| compound | space group | case | method | remark | result |
|---|---|---|---|---|---|
| Cr2V3 (110) surface | I4/mmm | - | r2SCAN | - | workfunction 4.7 eV |
| Pu2Ni2Sn | P4/mbm | - | r²SCAN+rVV10 | - | maximum local moment m_max 4.59 Bohr magnetons; μ0M 0.00 T; magnitude of the spin polarisation of the Fermi-level density of states 0.00 %; E(lowest non-FM order) − E(FM) -16 meV per magnetic atom |
| Pb3Li | I4/mmm | - | RPBE | −0.92 eV on another face | RPBE Ead(OH) -0.25 eV |
| In5Si (041) surface | Cmmm | - | r2SCAN | - | E_surf 0.2 J m⁻² |
| Zr3O | R-3c | - | r²SCAN+rVV10 | - | calculated density 6.74 g/cm^3; E_compound − E_competing phases -13 meV/atom; cohesive energy of the solid 6.75 eV/atom; total DOS at the Fermi energy 0.34 per eV per atom |
| ScB12 | Fm-3m | (210) surface | r²SCAN+rVV10 | - | E_surf 3.0 J m⁻² |
| CuHfGeAs | P4/nmm | - | r²SCAN+rVV10 | - | modulus of rigidity (G) 78 GPa; Young's modulus of elasticity 196 GPa |
| Cu2PSe3 | Imm2 | - | r²SCAN+rVV10 | - | mean atomic volume 20 Å³/atom |